DFT results

tantalum nitride (P-6m2, #187), freestanding 0.44-nm-thick (11-20)-oriented thin film, 3 ML thick
functional: r2SCAN
remark: not checked against measurements; magnetic here, unlike the bulk, perhaps spuriously
energy per atom relative to the bulk crystal at 0 K: 1.030 eV per atom
effective surface energy γ_eff at 0 K (excess energy per nominal area): 3.37 J m⁻²

titanium aluminide (P4/mmm, #123), freestanding [110]-oriented nanowire, 0.47 nm in diameter,, indices of the four-atom cell, 3 atoms per repeat, as Al2Ti
functional: RPBE on rescaled r2SCAN geometries
remark: not checked against measurements; the relaxation wasn't fully converged
energy per atom relative to the bulk crystal at 0 K (excess atoms referenced to Al metal): 1.449 eV per atom
nominal-area surface energy γ (0 K, excess atoms at the chemical potential of bulk Al metal): 1.65 J m⁻²